DFT results

Formula & Symmetry & Case & Theory & Remark & Result \\
\hline
O-vacancy defect in a-In-Ga-Zn-O of metal composition In:Ga:Zn = 2:3:1 (atomic) & - & mean of the values at the individual sites & HISS + transition-state theory with r2SCAN prefactors & a learned potential made the glass; not checked against measurements & log10 of the vacancy hop rate (s⁻¹), lowest-barrier hop, charge state +2, 100 °C 3.9; log10 of the vacancy hop rate (s⁻¹), lowest-barrier hop, charge state +2, 250 °C 6.5; log10 of the vacancy hop rate (s⁻¹), lowest-barrier hop, charge state +2, 400 °C 7.8 \\
aqueous cleavage of the Si-O bond of SiH-O at a corner of the cage Si4O6, whose other corners bear H (a cluster model of hydrogen silsesquioxane) by OH⁻ & - & 3 additional explicit water molecules, 1 M etchant, associative mechanism & ωB97M-V/C-PCM//B3LYP-D4 & this method missed its lab check & G$_{rel}$ of the reactant complex (RC) at 25 °C, with the infinitely separated reactants set to zero 43.9 kJ/mol; Gibbs free energy of the first intermediate (adduct) relative to the separated reactants at 25 °C 31.2 kJ/mol; second-intermediate free energy referenced to the free reactants (adduct, 25 °C) -35.5 kJ/mol; relative Gibbs energy of TS3 (Si-O scission, 25 °C, separated reactants = 0) -27.6 kJ/mol; ΔG$_{PC}$ relative to isolated reactants (T = 25 °C) -93.3 kJ/mol \\
the aqueous cleavage of the Si-C bond of SiF3-CH2SiH3 (a cluster model of SiC or SiCO) by F⁻ & - & 3 further explicit waters, etchant at 1 mol/L, associative path & DLPNO-CCSD(T)/CBS//B3LYP-D4 plus ωB97M-V/SMD solvation & this method missed its lab check; no saddle was found, so a constrained structure stands in for it; in ωB97M-V/SMD it lies below a neighboring minimum, so is no barrier from that side & G$_{rel}$ of the 1st TS (forming Si–F bond, 25 °C, zero at separated reactants) 33.5 kJ/mol \\
a-InGaZnO$_4$ model prepared by cooling at 3 K/ps & - & In atom (with a share of the trapped electrons; neighbours O at 2.21, 2.25, 2.28, 2.28 and 2.35 Å; nearest metal Ga at 2.81 Å; 1.78 Å from the defect) at an O vacancy (charge 0; the missing O was bonded to 2 In and 1 Ga; nearest metals Ga at 1.6 Å, In at 1.8 Å, In at 2.4 Å, Ga at 3.3 Å and Zn at 3.4 Å) & r²SCAN & a learned potential made the glass & gain ΔN$_s$ in sphere-integrated s-state occupation, referenced to the same atom in the defect-free system 0.09 \\
interstitial oxygen in amorphous indium gallium zinc oxide (In:Ga:Zn = 3:1:2) & - & site that forms a peroxide in charge state 0, with one O bonded to In at 2.12 and 2.20 Å and the other to Zn at 2.03 Å and In at 2.19 and 2.27 Å & DD-PBE0 & a learned potential made the glass; not checked against measurements, and a related check on crystals missed; one site in one model & E$_{CBM}$ - E(-2/0) 1.08 eV; E(-2/0) - E$_{VBM}$ 1.94 eV \\
O out-diffusion at Si-terminated CoSi$_2$(111) & - & O areal density 2.0 nm⁻², from the energetically preferred site 2.58–5.16 Å below the surface to that in the top 2.58 Å & r2SCAN+rVV10 + harmonic transition-state theory on rescaled rev-vdW-DF2 geometries and vibrations & not checked against measurements; the thin clean slab is slightly more stable with its upper planes slid & log₁₀[k(200 °C)/s⁻¹] 2.3; log₁₀[k(300 °C)/s⁻¹] 4.2; log₁₀[k(400 °C)/s⁻¹] 5.5 \\
the aqueous cleavage of the Si-N bond of Si(NH2)3-NHSi(CH3)3 (a cluster model of SiCN) by HF2⁻ & - & 3 further explicit waters, etchant at 1 mol/L, associative path & PBE0-D3(BJ)/SMD//B3LYP-D4 & this method missed its lab check; probably overstates the barrier, as another protonated group would leave first; ωB97M-V's Si-N barriers are far below those from measured etch rates & Gibbs free energy barrier at 25 °C (largest rise from the reactants or any preceding minimum) 41.4 kJ/mol; log10 k (Eyring, per bond, k in s⁻¹, 25 °C, 1 M etchant) 5.5 \\
Si(100)-(2×1), with one NH2 and one H on each dimer, and every NH2 on the same side of the row & - & reaction Si-H* + SiMe3(NMe2) → Si-NMe2* + SiHMe3 (SiMe3(NMe2) = (dimethylamino)trimethylsilane), 1.18 nm² cell, gas at 10 Pa & transition-state theory on r2SCAN+rVV10 & this method missed its lab check on sticking probabilities; a higher saddle may lie on the way; an unconfirmed saddle; from a constrained structure, not a true saddle; with estimated vibrations & log10 of net reaction events per site per second at 150 °C, disregarding competing reactions -15.9; log10 of net reaction events per site per second at 250 °C, disregarding competing reactions -13.6; log10 of net reaction events per site per second at 350 °C, disregarding competing reactions -12.0; log10 of net reaction events per site per second at 450 °C, disregarding competing reactions -10.8 \\
the reaction SiN(CH3)2* → N(CH3)2* + Si* on Si/Ti-terminated C54-TiSi2(131) (axes a < b < c) & - & - & r2SCAN+rVV10//rev-vdW-DF2 & the same calculation in rev-vdW-DF2 missed its lab check & activation barrier relative to the adsorbed reactant 0.41 eV \\
amorphous In-Ga-Zn oxide (In:Ga:Zn = 2:1:1) & - & Zn atom (bonded to 4 O; 3.39 Å from the defect) at an O vacancy holding one H (charge +1; as H on metal; the missing O was bonded to 3 In and 1 Zn; nearest metals In at 1.9 Å, In at 2.5 Å, Zn at 2.6 Å, In at 2.7 Å and In at 3.3 Å) & r²SCAN & such values missed their lab check; a learned potential made the glass; includes a lasting rearrangement of the glass & ⁶⁷Zn quadrupolar coupling constant C_Q 9.9 MHz; quadrupole asymmetry parameter η 0.85 \\
CH$_3$CHCH$_2$* → CH$_2$CHCH$_2$* + H* on Rh(111) precovered with 9.9 CO/nm² & - & cell cross-section 1.01 nm^2 & rev-vdW-DF2 & this method missed its lab check on clean surfaces' barriers; any barrier to entering the layer is left out & E$_{TS}$ − E(gas-phase reactant) -0.14 eV \\
bixbyite In2O3 & Ia-3 & Mn on In's site, charge 0, spin 2, on the In site with 6 O at a mean 2.19 Å, about C2 symmetry, nucleus: O with 3 In at 2.10 to 2.18 Å and 1 Mn at 2.30 Å, 2.3 Å from the atom with the most spin, mean of 2 alike & HSE06 & - & smallest-magnitude principal value of the ¹⁷O hyperfine tensor -8.73 MHz; ¹⁷O A-tensor eigenvalue of intermediate magnitude -9.05 MHz; oxygen-17 hyperfine interaction tensor eigenvalue farthest from zero -15.6 MHz; core correction A$_{1c}$ to the ¹⁷O Fermi-contact hyperfine coupling 1.48 MHz \\
cubic Au & #225 & Sb on Au's site at the intrinsic stacking fault on (111) & r2SCAN (VASP) & - & relaxation volume at a bulk-like site far from the fault plane 7.1 Å³ \\
gaseous 4-NCC6H4NH2⁻ & - & doublet, anion of: 4-aminobenzonitrile & ωB97X-D3(BJ) & more diffuse functions might bind the anion more; the ion is at best metastable & stockholder (Hirshfeld) charge on the NH$_2$ group -0.08 e; lowest Hirshfeld charge on any C atom not bonded to H -0.12 e; highest Hirshfeld atomic charge of any C without C–H bonds 0.00 e; minimum Hirshfeld charge on a single CH group -0.10 e; highest q$_{Hirshfeld}$ among the CH groups -0.06 e; Hirshfeld charge on the N atom not bonded to H -0.39 e \\
neutral Mg atom interacting with a neutral W atom in vacuum & - & spin-polarized (unrestricted), lowest state found & scalar-relativistic r2SCAN & - & net number of unpaired electrons at 0.7 Å 2; net number of unpaired electrons at 0.8 Å 2; net number of unpaired electrons at 0.9 Å 2; net number of unpaired electrons at 1 Å 2; net number of unpaired electrons at 1.1 Å 2; net number of unpaired electrons at 1.2 Å 2 \\
4H-SiC & P63mc & interstitial P, 4H polytype, charge +1, no free-carrier scattering, averaged over directions & HSE06 (partly with r2SCAN force constants) + T-matrix and Boltzmann transport & the same calculation in r2SCAN missed its lab check on dopants that give free carriers; the defect's scattering is probably a little low; from a small supercell, whose images affect the defect strongly & lattice thermal conductivity (LTC) with 1 × 10^17 defects/cm^3 at T = 300 K 469 W/m-K; k$_L$ (300 K, defect conc. 1e18 cm⁻³) 446 W/m-K; lattice thermal conductivity at 300 K for a defect concentration of 1 × 10¹⁹ cm⁻³ 333 W/m-K; κ$_{ph}$ (T = 300 K, N$_{def}$ = 1 × 10²⁰ cm⁻³) 162 W/m-K \\